Simulation summary

crystal & symmetry & functional & elastic Debye temperature [K] \\
\hline
orthorhombic ordered InP$_{0.6}$As$_{0.4}$ & Imm2 & PBEsol & 269.2 \\
orthorhombic GaIrRuCa$_2$Si & Pmm2 & HSE06 & 331.2 \\